DFT results

Within r²SCAN, Hf4N3 (space group I4/mmm) is found to have a Drude plasma frequency of 4.44 eV, an rms electron group velocity at E_F of 4.87 ×10⁵ m/s, a product of electrical resistivity ρ and carrier mean free path λ of 14.2 ×10⁻¹⁶ Ω m², a smallest principal plasma frequency of 4.27 eV, a largest principal plasma frequency of 4.75 eV and a resistivity–mean free path product along the best axis of 14.1 ×10⁻¹⁶ Ω m².

Ca3RuO6 (space group P21/c) was studied in r²SCAN, where its Drude plasma frequency equals 0.74 eV, its rms electron group velocity at E_F equals 0.85 ×10⁵ m/s, its product of electrical resistivity ρ and carrier mean free path λ equals 84.0 ×10⁻¹⁶ Ω m², its smallest principal plasma frequency equals 0.73 eV, its largest principal plasma frequency equals 0.76 eV and its resistivity–mean free path product along the best axis equals 80.9 ×10⁻¹⁶ Ω m².

Within r²SCAN, Pd2PtAg9 (space group P4/mmm) is found to have a Drude plasma frequency of 6.80 eV, an rms electron group velocity at E_F of 9.77 ×10⁵ m/s, a product of electrical resistivity ρ and carrier mean free path λ of 11.2 ×10⁻¹⁶ Ω m², a smallest principal plasma frequency of 6.75 eV, a largest principal plasma frequency of 6.90 eV and a resistivity–mean free path product along the best axis of 10.8 ×10⁻¹⁶ Ω m².

Within r2SCAN+rVV10, Ac2IrBr (space group R-3m) is found to have a Drude plasma frequency of 2.33 eV, an rms electron group velocity at E_F of 5.19 ×10⁵ m/s, a product of electrical resistivity ρ and carrier mean free path λ of 48.9 ×10⁻¹⁶ Ω m², a smallest principal plasma frequency of 0.93 eV, a largest principal plasma frequency of 2.77 eV and a resistivity–mean free path product along the best axis of 35.0 ×10⁻¹⁶ Ω m².

Y4CCl6 (space group Pbam) was studied in r2SCAN+rVV10, where its Drude plasma frequency equals 1.97 eV, its rms electron group velocity at E_F equals 3.63 ×10⁵ m/s, its product of electrical resistivity ρ and carrier mean free path λ equals 48.1 ×10⁻¹⁶ Ω m², its smallest principal plasma frequency equals 0.70 eV, its largest principal plasma frequency equals 3.26 eV and its resistivity–mean free path product along the best axis equals 18.5 ×10⁻¹⁶ Ω m².

Within r2SCAN+rVV10, Sn3TeSe3 (space group P21/m) is found to have a Drude plasma frequency of 2.61 eV, an rms electron group velocity at E_F of 4.95 ×10⁵ m/s, a product of electrical resistivity ρ and carrier mean free path λ of 38.6 ×10⁻¹⁶ Ω m², a smallest principal plasma frequency of 2.27 eV, a largest principal plasma frequency of 2.95 eV and a resistivity–mean free path product along the best axis of 29.0 ×10⁻¹⁶ Ω m².

SrAlSi (space group I41md) was studied in r²SCAN, where its Drude plasma frequency equals 3.79 eV, its rms electron group velocity at E_F equals 5.69 ×10⁵ m/s, its product of electrical resistivity ρ and carrier mean free path λ equals 20.1 ×10⁻¹⁶ Ω m², its smallest principal plasma frequency equals 3.34 eV, its largest principal plasma frequency equals 3.99 eV and its resistivity–mean free path product along the best axis equals 18.8 ×10⁻¹⁶ Ω m².

Within r²SCAN, ScPd15Cu4 (space group P4/mmm) is found to have a Drude plasma frequency of 4.23 eV, an rms electron group velocity at E_F of 3.20 ×10⁵ m/s, a product of electrical resistivity ρ and carrier mean free path λ of 11.0 ×10⁻¹⁶ Ω m², a smallest principal plasma frequency of 3.71 eV, a largest principal plasma frequency of 4.47 eV and a resistivity–mean free path product along the best axis of 10.1 ×10⁻¹⁶ Ω m².

TaFeIrPt (space group Pmmm) was studied in r²SCAN, where its Drude plasma frequency equals 4.29 eV, its rms electron group velocity at E_F equals 5.59 ×10⁵ m/s, its product of electrical resistivity ρ and carrier mean free path λ equals 16.2 ×10⁻¹⁶ Ω m², its smallest principal plasma frequency equals 4.15 eV, its largest principal plasma frequency equals 4.47 eV and its resistivity–mean free path product along the best axis equals 14.6 ×10⁻¹⁶ Ω m².

Zr2IrSi2 (space group P4/mbm) was studied in r²SCAN, where its Drude plasma frequency equals 2.28 eV, its rms electron group velocity at E_F equals 2.71 ×10⁵ m/s, its product of electrical resistivity ρ and carrier mean free path λ equals 28.0 ×10⁻¹⁶ Ω m², its smallest principal plasma frequency equals 1.72 eV, its largest principal plasma frequency equals 3.12 eV and its resistivity–mean free path product along the best axis equals 16.4 ×10⁻¹⁶ Ω m².

Within r2SCAN+U, Nb2WO7F (space group Cmmm) is found to have a Drude plasma frequency of 2.91 eV, an rms electron group velocity at E_F of 4.75 ×10⁵ m/s, a product of electrical resistivity ρ and carrier mean free path λ of 31.6 ×10⁻¹⁶ Ω m², a smallest principal plasma frequency of 0.71 eV, a largest principal plasma frequency of 4.91 eV and a resistivity–mean free path product along the best axis of 11.8 ×10⁻¹⁶ Ω m².

Ba2RhAuGa (space group P4/nmm) was studied in r²SCAN, where its Drude plasma frequency equals 2.27 eV, its rms electron group velocity at E_F equals 3.65 ×10⁵ m/s, its product of electrical resistivity ρ and carrier mean free path λ equals 37.2 ×10⁻¹⁶ Ω m², its smallest principal plasma frequency equals 1.15 eV, its largest principal plasma frequency equals 2.66 eV and its resistivity–mean free path product along the best axis equals 28.1 ×10⁻¹⁶ Ω m².

Ca3Au4Al4 (space group Immm) was studied in r²SCAN, where its Drude plasma frequency equals 4.30 eV, its rms electron group velocity at E_F equals 5.91 ×10⁵ m/s, its product of electrical resistivity ρ and carrier mean free path λ equals 18.0 ×10⁻¹⁶ Ω m², its smallest principal plasma frequency equals 3.91 eV, its largest principal plasma frequency equals 4.69 eV and its resistivity–mean free path product along the best axis equals 15.8 ×10⁻¹⁶ Ω m².

La2Zn7Al (space group P-4m2) was studied in r²SCAN, where its Drude plasma frequency equals 4.40 eV, its rms electron group velocity at E_F equals 5.01 ×10⁵ m/s, its product of electrical resistivity ρ and carrier mean free path λ equals 13.8 ×10⁻¹⁶ Ω m², its smallest principal plasma frequency equals 3.52 eV, its largest principal plasma frequency equals 4.77 eV and its resistivity–mean free path product along the best axis equals 12.0 ×10⁻¹⁶ Ω m².

Pd8BiTe2 (space group C2/m) was studied in r²SCAN, where its Drude plasma frequency equals 3.34 eV, its rms electron group velocity at E_F equals 4.35 ×10⁵ m/s, its product of electrical resistivity ρ and carrier mean free path λ equals 20.3 ×10⁻¹⁶ Ω m², its smallest principal plasma frequency equals 2.83 eV, its largest principal plasma frequency equals 3.58 eV and its resistivity–mean free path product along the best axis equals 17.9 ×10⁻¹⁶ Ω m².

LaPdSiN (space group P4/nmm) was studied in r²SCAN, where its Drude plasma frequency equals 3.92 eV, its rms electron group velocity at E_F equals 4.81 ×10⁵ m/s, its product of electrical resistivity ρ and carrier mean free path λ equals 16.6 ×10⁻¹⁶ Ω m², its smallest principal plasma frequency equals 3.52 eV, its largest principal plasma frequency equals 4.11 eV and its resistivity–mean free path product along the best axis equals 14.9 ×10⁻¹⁶ Ω m².

BaSrCu2As2 (space group P-3m1) was studied in r²SCAN, where its Drude plasma frequency equals 0.71 eV, its rms electron group velocity at E_F equals 2.77 ×10⁵ m/s, its product of electrical resistivity ρ and carrier mean free path λ equals 313 ×10⁻¹⁶ Ω m², its smallest principal plasma frequency equals 0.35 eV, its largest principal plasma frequency equals 0.83 eV and its resistivity–mean free path product along the best axis equals 238 ×10⁻¹⁶ Ω m².

Within r²SCAN, Ni3Au2Ga8 (space group Cmmm) is found to have a Drude plasma frequency of 5.58 eV, an rms electron group velocity at E_F of 7.36 ×10⁵ m/s, a product of electrical resistivity ρ and carrier mean free path λ of 12.7 ×10⁻¹⁶ Ω m², a smallest principal plasma frequency of 5.14 eV, a largest principal plasma frequency of 5.88 eV and a resistivity–mean free path product along the best axis of 11.8 ×10⁻¹⁶ Ω m².

Within r²SCAN, Pd2Pt5Sb (space group Pbam) is found to have a Drude plasma frequency of 3.54 eV, an rms electron group velocity at E_F of 3.12 ×10⁵ m/s, a product of electrical resistivity ρ and carrier mean free path λ of 13.8 ×10⁻¹⁶ Ω m², a smallest principal plasma frequency of 3.18 eV, a largest principal plasma frequency of 3.89 eV and a resistivity–mean free path product along the best axis of 12.2 ×10⁻¹⁶ Ω m².

Within r²SCAN, Ti2Ga2Al (space group P4/m) is found to have a Drude plasma frequency of 3.56 eV, an rms electron group velocity at E_F of 3.67 ×10⁵ m/s, a product of electrical resistivity ρ and carrier mean free path λ of 15.3 ×10⁻¹⁶ Ω m², a smallest principal plasma frequency of 2.99 eV, a largest principal plasma frequency of 3.82 eV and a resistivity–mean free path product along the best axis of 14.4 ×10⁻¹⁶ Ω m².

MnCu2Au6 (space group C2/m) was studied in r²SCAN, where its Drude plasma frequency equals 5.63 eV, its rms electron group velocity at E_F equals 8.28 ×10⁵ m/s, its product of electrical resistivity ρ and carrier mean free path λ equals 13.6 ×10⁻¹⁶ Ω m², its smallest principal plasma frequency equals 4.53 eV, its largest principal plasma frequency equals 6.19 eV and its resistivity–mean free path product along the best axis equals 11.5 ×10⁻¹⁶ Ω m².

Within r²SCAN, Ti2NbSb2 (space group Cmc21) is found to have a Drude plasma frequency of 1.73 eV, an rms electron group velocity at E_F of 1.72 ×10⁵ m/s, a product of electrical resistivity ρ and carrier mean free path λ of 30.9 ×10⁻¹⁶ Ω m², a smallest principal plasma frequency of 1.26 eV, a largest principal plasma frequency of 1.93 eV and a resistivity–mean free path product along the best axis of 25.7 ×10⁻¹⁶ Ω m².

Within r²SCAN, LaRuPdGe2 (space group I-4m2) is found to have a Drude plasma frequency of 3.87 eV, an rms electron group velocity at E_F of 4.92 ×10⁵ m/s, a product of electrical resistivity ρ and carrier mean free path λ of 17.0 ×10⁻¹⁶ Ω m², a smallest principal plasma frequency of 3.15 eV, a largest principal plasma frequency of 5.02 eV and a resistivity–mean free path product along the best axis of 11.0 ×10⁻¹⁶ Ω m².

Within r²SCAN, V4FeGe3 (space group I4/mcm) is found to have a Drude plasma frequency of 1.03 eV, an rms electron group velocity at E_F of 1.22 ×10⁵ m/s, a product of electrical resistivity ρ and carrier mean free path λ of 63.7 ×10⁻¹⁶ Ω m², a smallest principal plasma frequency of 1.00 eV, a largest principal plasma frequency of 1.10 eV and a resistivity–mean free path product along the best axis of 50.3 ×10⁻¹⁶ Ω m².